Simulation summary

According to PET-OMAD-S (machine-learned potential), a neutral Ga vacancy (site 1 of 4) in CuGa5Te8 (space group C2) (42-atom cell, from the pure elements) has an E_f of 1.84 eV.